Simulation summary

| compound | symmetry | system | theory | theoretical bandgap [eV] | expt. |
|---|---|---|---|---|---|
| wurtzite indium monoantimonide | No. 186 | -1.2% [0001] uniaxial strain | PBEsol | 0.00 | unstrained InSb (sphalerite, F-43m): band gap 0.17 eV (300 K, direct) |
| Bi6O8Te | R-3 | - | HSE06 | 2.59 | - |
| rock salt yttrium(III) nitride | - | +1.6% (110) biaxial strain | HSE06 | 1.05 | unstrained YN (Fm-3m): band gap 1.5 eV |
| NaLiSc2S4 | P3m1 | -4.5% biaxial strain in the (0001) plane, other dimensions held | MS2 | 1.49 | - |
| Pd$_{4}$AgAu$_{2}$ | No. 12 | - | r2SCAN | 0.00 | - |
| Ru5Pt4 | I4/mmm | +2% uniaxial strain along [110] | HSE06 | 0.00 | - |
| Al$_{5}$InP$_{2}$As$_{4}$ | No. 156 | - | GW (G0W0 from PBE) | 1.38 | - |
| C3H3N3S3 | P-1 | at 2 GPa | HSE12s | 2.84 | - |
| YSc$_{3}$In$_{2}$N$_{6}$ | No. 38 | -2.4% (001) biaxial strain | AM05 | 0.68 | - |
| Ti3Mg | Pm-3m | - | BLYP | 0.00 | - |
| Ba2MgUO6 | Fm-3m | +2% biaxial strain in the (111) plane | r2SCANh | 3.28 | - |
| Co$_{2}$Ni$_{3}$PtGe$_{6}$ | No. 6 | lattice parameters set to Co$_{2}$Ni$_{3}$PtSi$_{6}$ values | PBEsol | 0.00 | - |